Computed values

[rev-vdW-DF2] otherwise H-covered Si(001)-2×1, band of the rock of SiH3 bonded to Ge (2 modes per cell) at the reacting site after the step Si2H6(g) → SiH3* + SiH3* (at neighbouring atoms of two dimers in one row (bare Si and bare Ge)), 2.4 nm² cell (remark: the product may have lower forms): harmonic wavenumber (intensity-weighted mean) = 487 cm-1
[transition-state theory on r²SCAN+rVV10] w-CoO(0001) with a bridging OH density of 5.7 × 10¹⁴ cm⁻² (Co native oxide model), reaction BuPO3H2 → O2P(OH)Bu* + H* (by O-H scission; BuPO3H2 = butylphosphonic acid), surface cell area 1.40 nm², p = 10 Pa (remark: this method missed its lab check on sticking probabilities; an upper limit; no saddle was found): log10 of the reaction probability per collision (250 °C) = 0.0
[transition-state theory on r²SCAN+rVV10] bare a-HfO₂, reaction [C4H9S]* + MoO2Cl2 → Cl* + [C4H9S]MoO2Cl at a full inhibitor layer of butanethiol (bound by BuSH → C4H9S* + H*; 0.8 per nm²), surface cell area 1.19 nm², p = 10 Pa (remark: not checked against measurements; an unconfirmed saddle; in the adsorbed product the ligand only bridges to the surface; one patch of a glass that a learned potential made; with estimated vibrations): log10 of the net rate per site in s⁻¹, ignoring competing reactions (250 °C) = -0.7, log10 of the net rate per site in s⁻¹, ignoring competing reactions (400 °C) = 2.7, log10 of the net rate per site in s⁻¹, ignoring competing reactions (550 °C) = 4.0
[DD-RSH-CAM] wurtzite aluminum nitride, point defect Cᵢ (remark: a lower state may be missing; this method missed its lab check on levels): zero phonon line (hole capture at charge 0) = 3.51 eV, relaxation energy (hole capture at charge 0) = 1.33 eV, mean phonon energy (hole capture at charge 0) = 108 meV, lower bound on the Huang Rhys factor (hole capture at charge 0) = 12.4, classical barrier to nonradiative capture (hole capture at charge 0) = 0.89 eV, emission peak if radiative (hole capture at charge 0) = 2.18 eV
[HSE06-D3(BJ)//r²SCAN+rVV10 with a CCSD(T) cluster correction] (101) surface of α-cristobalite SiO₂ with a single-silanol density of 4.9 nm⁻², etch step (*O)3SiCl + HF(g) + H2O(g) → (*O)3SiF + HCl(g) + H2O(g) (HF replacing Cl, with H2O as the proton's relay), lateral cell size: 1.63 nm² (remark: r2SCAN+rVV10 missed its lab check on barriers): activation barrier (from the adsorbed state) = 1.22 eV, transition-state energy (relative to the separated reactants) = 0.09 eV, overall barrier (largest rise from any state to a later one, desorption included) = 1.22 eV
[r²SCAN+rVV10] wurtzite Al₀.₆₇Sc₀.₃₃N with 12.5% Zn on the cation sublattice compensated by V_N on 4.17% of N sites, stress-free, Al₂₆Sc₁₆Zn₆N₄₆ SQS supercell, one configuration (remark: not checked against measurements): lattice constant a = 3.311 Å, lattice constant c = 4.945 Å
[r2SCAN] amorphous multicomponent oxide with In, Ga and Zn cations in a mole ratio of 2:1:3, In atom (bonded to 6 O; 3.92 Å from the defect) at interstitial H (charge -1; as H on metal; nearest metals Zn at 1.6 Å, Zn at 1.9 Å, Zn at 2.1 Å, Zn at 2.3 Å and Zn at 3.0 Å) (remark: such values missed their lab check, which had only other elements; a learned potential made the glass; usually not the lowest form at this charge): quadrupole coupling C_Q of ¹¹⁵In = -128 MHz, field-gradient asymmetry η = 0.22
[r2SCAN] amorphous multicomponent oxide with In, Ga and Zn cations in a mole ratio of 1:1:4, Zn atom (bonded to 5 O; 3.52 Å from the defect) at interstitial H (charge -1; as H on metal; nearest metals Ga at 1.5 Å, Ga at 2.3 Å, Zn at 2.5 Å, Zn at 3.0 Å and Ga at 3.1 Å) (remark: such values missed their lab check; a learned potential made the glass; usually not the lowest form at this charge): quadrupole coupling C_Q of ⁶⁷Zn = 26.6 MHz, field-gradient asymmetry η = 0.89
[r²SCAN+rVV10//rev-vdW-DF2] reaction Sc(cyclo[CCHCHCHCH])* → Sc* + cyclo[CCHCHCHCH]* on Al/Sc-terminated Al3Sc(111) precovered with 10.3 N per nm², periodic surface cell of 1.16 square nanometres (remark: the same calculation in rev-vdW-DF2 missed its lab check on clean surfaces' barriers; the surface itself rearranges; the layer rearranges into a higher form than its reference, and a lower one may exist; the barrier may be far too high, as the path may not begin at the reactant's lowest pose; the saddle has no imaginary mode on a rigid slab; may include a further rebuilding of the surface): activation barrier from the adsorbed reactant = 1.19 eV
[ωB97M-V/SMD//B3LYP-D4] aqueous HF/acetic acid etch step that breaks the Si-Ge bond of the SiGe model cluster SiH₂(GeH₃)-GeH₃, 3 extra explicit H2O, [preassociated etchant] = 1 M, associative mechanism (remark: this method missed its lab check; ωB97M-V's barriers for Ge and SiGe are far above those from measured etch rates): gas-phase electronic part of the Gibbs energy barrier at 25 °C = 72.4 kJ/mol, continuum solvation part of the Gibbs energy barrier at 25 °C = -41.0 kJ/mol, zero-point part of the Gibbs energy barrier at 25 °C = 5.2 kJ/mol, thermal enthalpy part of the Gibbs energy barrier at 25 °C = 2.1 kJ/mol, entropic (-TΔS) part of the Gibbs energy barrier at 25 °C = 51.1 kJ/mol
[r²SCAN+rVV10//rev-vdW-DF2] the reaction HCOOH* → HCOO* + H* on Rh(111) precovered with 6.0 Cl per nm², 1.01 nm² cell (remark: not checked against measurements; the slab's lower magnetic state isn't used): reaction energy (each species adsorbed separately) = -0.28 eV
[r2SCAN] 4H-SiC (P63mc) doped with antimony to 1.3×10²¹ cm⁻³ (2.78% of the carbon sites), periodic neutral impurity centers of 3m symmetry, hexagonal site with a first shell of 4 Si, pristine r2SCAN lattice vectors, non-SOC calculation (remark: the same calculation in HSE06 missed its lab check; another form is close in energy, and other methods may prefer it): optical effective mass (undoped host with as many electrons in rigid bands) = 0.443 m_e, unscreened plasma energy (undoped host with as many electrons in rigid bands) = 2.04 eV